Calculated properties

## gas-phase reaction Cu(OH) → Cu + OH
PBE0-D3(BJ) results
R(Cu-O_LG) in the reactant, LG = leaving group: 1.763 angstrom
Σ(Wiberg-Mayer bond orders) to the leaving ligand: 0.73
relaxed force constant of the bond that breaks: 310 N/m
Bader charge of the leaving ligand in the reactant: -0.56 e
electronic dissociation energy to unrelaxed fragments: 296 kJ/mol